At the r²SCAN+rVV10 level, the reaction Al-O + HF → Al-F + H-O of one molecule with one Al-O bond in LaAlO3 (amorphous) (at one 1.76 Å bond picked for a low transition state, with the attacked Al bonded to 4 O, and the leaving O to 1 Al and 3 La at angles of 84°, 123° and 131° to the bond, in the product) (remark: a learned potential made the glass; other bonds change too; the molecule falls apart with no barrier; the attacked bond doesn't fully break) shows an attacked-Al Bader charge of 2.50 e, a net Bader charge on the departing O of -1.49 e, a Bader charge q of the F from the incoming molecule of -0.86 e and a partial charge (Bader) on the transferred H of 0.63 e.